Computed values

r²SCAN run on Sr2SeTe [R-3m] finished: E_f = -2.2 eV per atom
r²SCAN run on Hg2SiSe4 [I-4] finished: E_f = -0.4 eV per atom
BEEF-vdW run on ZrIr2Pt [P4/mmm] finished: E_f = -0.8 eV per atom
revTPSS run on Zr2TiS2Se4 [P3m1] (remark: doubtful: it includes the strain energy of another functional's geometry) finished: E_f = -1.4 eV per atom
PET-OMat-S (machine-learned potential) run on MgMn2HgTe4 [No. 6] (remark: not the ground state) finished: E_f = -0.3 eV per atom
r2SCAN+D3(BJ) run on BeCdGeS2O2 [No. 5] (remark: doubtful: it includes the strain energy of another functional's geometry) finished: E_f = -1.4 eV per atom
SevenNet-0 (machine-learned potential) run on ordered WS1.5Se0.5 [No. 156] (remark: doubtful: it includes the strain energy of another functional's geometry) finished: E_f = -0.8 eV per atom
PET-OMat-S (machine-learned potential) run on Mg2Hg4Te3Se3 [No. 1] finished: E_f = -0.4 eV per atom